According to r2SCAN, an O atom (bonded to 4 Zn at 1.87 to 2.10 Å) in amorphous indium gallium zinc oxide with an atomic ratio of In:Ga:Zn = 1:3:6 (quenched structure 8, no defects) (remark: such values missed their lab check; a learned potential made the glass; the sign means little, as η is near 1) has a nuclear quadrupole coupling constant C_Q of ¹⁷O of -2.39 MHz and an EFG tensor asymmetry of 0.92.
According to r2SCAN, an O atom (bonded to 2 In and 2 Zn at 1.95 to 2.21 Å) in amorphous InZnO_x (In/Zn = 1/1) (quenched structure 7, no defects) (remark: such values missed their lab check; a learned potential made the glass) has a nuclear quadrupole coupling constant C_Q of ¹⁷O of 3.05 MHz and an EFG tensor asymmetry of 0.87.
According to HSE06 on r2SCAN geometries, an O atom (bonded to 3 Ga; 3.94 Å from the defect) at interstitial H (charge -1; as a hydroxyl; nearest metals Ga at 2.5 Å, Ga at 2.6 Å, Ga at 3.1 Å, Ga at 3.1 Å and Ga at 3.2 Å) in Ga$_{2}$O$_{3}$ in the amorphous phase (remark: such values missed their lab check; a learned potential made the glass; metals trap two of the electrons; includes a lasting rearrangement of the glass) has a nuclear quadrupole coupling constant C_Q of ¹⁷O of 5.95 MHz.
According to r2SCAN, an O atom (of a hydroxyl; neighbours Ga at 1.92 Å (which has 4 O), In at 2.24 Å (5 O), In at 2.27 Å (6 O); H at 1.041 Å; 1.04 Å from the defect) at interstitial H (charge -1; as a hydroxyl; nearest metals Ga at 2.3 Å, Zn at 2.5 Å, In at 2.6 Å, In at 2.8 Å and Zn at 2.8 Å) in amorphous indium gallium zinc oxide with an atomic ratio of In:Ga:Zn = 3:1:2 (remark: such values missed their lab check; a learned potential made the glass; it may ionize in a larger cell; metals trap two of the electrons, and in HSE06 such forms are almost never as stable as charge +1) has a nuclear quadrupole coupling constant C_Q of ¹⁷O of -3.00 MHz and an EFG tensor asymmetry of 0.83.
According to HSE06 on r2SCAN geometries, an O atom (bonded to 3 In at 2.06 to 2.16 Å) in amorphous indium gallium zinc oxide with an atomic ratio of In:Ga:Zn = 2:1:2 (quenched structure 7, no defects) (remark: such values missed their lab check; a learned potential made the glass) has a nuclear quadrupole coupling constant C_Q of ¹⁷O of 4.32 MHz.
According to LAK on r2SCAN geometries, an O atom (bonded to 1 Ga and 2 Zn; 3.58 Å from the defect) at interstitial H (charge -1; as H on metal; nearest metals Zn at 1.5 Å, Zn at 1.8 Å, Zn at 1.9 Å, Zn at 2.9 Å and Zn at 3.4 Å) in amorphous indium gallium zinc oxide with an atomic ratio of In:Ga:Zn = 2:1:3 (remark: such values missed their lab check; a learned potential made the glass; usually not the lowest form at this charge; includes a lasting rearrangement of the glass) has a nuclear quadrupole coupling constant C_Q of ¹⁷O of 3.80 MHz.
At the r2SCAN level, an O atom (bonded to 3 Ga; 3.04 Å from the defect) at interstitial H (charge -1; as H on metal; nearest metals Ga at 1.5 Å, Zn at 2.4 Å, Ga at 2.5 Å, Ga at 2.9 Å and Ga at 3.3 Å) in amorphous GaZnO_x (Ga/Zn = 2/1) (remark: such values missed their lab check; a learned potential made the glass; usually not the lowest form at this charge; the sign means little, as η is near 1) shows a nuclear quadrupole coupling constant C_Q of ¹⁷O of -5.47 MHz and an EFG tensor asymmetry of 1.
According to HSE06 on r2SCAN geometries, an O atom (bonded to 2 In and 2 Zn at 1.92 to 2.24 Å) in amorphous InZnO_x (In/Zn = 1/2) (quenched structure 4, no defects) (remark: such values missed their lab check; a learned potential made the glass) has a nuclear quadrupole coupling constant C_Q of ¹⁷O of -2.01 MHz.
According to r2SCAN, an O atom (bonded to 1 In and 2 Ga; 3.45 Å from the defect) at an O vacancy holding one H (charge +1; as H on metal; the missing O was bonded to 1 In and 2 Ga; nearest metals Ga at 1.6 Å, In at 2.1 Å, Ga at 2.1 Å, In at 3.5 Å and Ga at 3.7 Å) in amorphous In-Ga oxide (In:Ga = 1:1) (remark: such values missed their lab check; a learned potential made the glass) has a nuclear quadrupole coupling constant C_Q of ¹⁷O of 5.54 MHz and an EFG tensor asymmetry of 0.03.
According to r2SCAN, an O atom (bonded to 3 Ga and 1 Zn at 1.87 to 2.28 Å) in amorphous indium gallium zinc oxide with an atomic ratio of In:Ga:Zn = 1:2:1 (quenched structure 7, no defects) (remark: such values missed their lab check; a learned potential made the glass) has a nuclear quadrupole coupling constant C_Q of ¹⁷O of 3.18 MHz and an EFG tensor asymmetry of 0.55.
At the HSE06 on r2SCAN geometries level, an O atom (bonded to 1 In and 2 Ga; 2.52 Å from the defect) at an O vacancy holding one H (charge -1; as H on metal; the missing O was bonded to 1 In and 2 Ga; nearest metals Ga at 1.3 Å, Ga at 1.8 Å, In at 2.4 Å, Ga at 3.1 Å and Ga at 3.6 Å) in amorphous InGaO_x (In/Ga = 1/5) (remark: such values missed their lab check; a learned potential made the glass; the structure isn't a minimum in HSE06; it may ionize in a larger cell; metals trap two of the electrons, and in HSE06 such forms are almost never as stable as charge +1) shows a nuclear quadrupole coupling constant C_Q of ¹⁷O of 4.27 MHz.
At the HSE06 on r2SCAN geometries level, an O atom (bonded to 2 In and 3 Zn at 2.03 to 2.42 Å) in amorphous InZnO_x (In/Zn = 1/5) (quenched structure 5, no defects) (remark: such values missed their lab check; a learned potential made the glass) shows a nuclear quadrupole coupling constant C_Q of ¹⁷O of -1.76 MHz.
According to r2SCAN, an O atom (bonded to 3 In; 2.07 Å from the defect) at interstitial H (charge -1; as a hydroxyl; nearest metals In at 2.6 Å, Zn at 2.8 Å, In at 2.8 Å, In at 2.9 Å and In at 3.0 Å) in amorphous indium gallium zinc oxide with an atomic ratio of In:Ga:Zn = 3:1:1 (remark: such values missed their lab check; a learned potential made the glass; it may ionize in a larger cell; metals trap two of the electrons, and in HSE06 such forms are almost never as stable as charge +1; includes a lasting rearrangement of the glass) has a nuclear quadrupole coupling constant C_Q of ¹⁷O of 3.43 MHz and an EFG tensor asymmetry of 0.31.
At the HSE06 on r2SCAN geometries level, an O atom (bonded to 2 In and 2 Zn at 2.02 to 2.22 Å) in amorphous InZnO_x (In/Zn = 2/1) (quenched structure 7, no defects) (remark: such values missed their lab check; a learned potential made the glass) shows a nuclear quadrupole coupling constant C_Q of ¹⁷O of 2.67 MHz.
At the LAK on r2SCAN geometries level, an O atom (bonded to 2 Ga and 2 Zn; 2.65 Å from the defect) at interstitial H (charge +1; as a hydroxyl; nearest metals Ga at 2.4 Å, Zn at 2.6 Å, Zn at 2.6 Å, Ga at 2.6 Å and Zn at 2.7 Å) in amorphous GaZnO_x (Ga/Zn = 1/1) (remark: such values missed their lab check; a learned potential made the glass; the sign means little, as η is near 1) shows a nuclear quadrupole coupling constant C_Q of ¹⁷O of 3.09 MHz.
At the r2SCAN level, an O atom (bonded to 2 In, 1 Ga and 1 Zn at 1.90 to 2.28 Å) (the lower in coupling of 2 such) in amorphous indium gallium zinc oxide with an atomic ratio of In:Ga:Zn = 3:2:1 (quenched structure 5, no defects) (remark: such values missed their lab check; a learned potential made the glass) shows a nuclear quadrupole coupling constant C_Q of ¹⁷O of -3.03 MHz and an EFG tensor asymmetry of 0.70.